oxygen vacancy near the a-Al2O3/a-SiO2 interface, at a depth of 4.1 Å in amorphous Al2O3 from interface 2, 3-fold coordinated by Al | DFT (r2SCAN) (remark: one site in one model; a metastable level in HSE06; includes a wider rearrangement of the stack; the carrier is trapped on other atoms nearby; not converged with the cell's size; an unsure charge correction; a lower structure may be missing; the same calculation in HSE06 missed its lab check) | transition level above valence band of amorphous Al2O3 (+2/+1): 3.48 eV